First-principles data

compound; symmetry; system; method; remark; result
vacancy-ordered double perovskite cesium tellurium chloride; -; -; SCAN; doubtful: it includes the strain energy of another functional's geometry; formation energy -1.6 eV per atom
intermetallic Y4PtIn3; P4/mmm, #123; (110) facet, film thickness 7.5 Å; DFT (PBEsol); -; surface energy 1.1 J/m²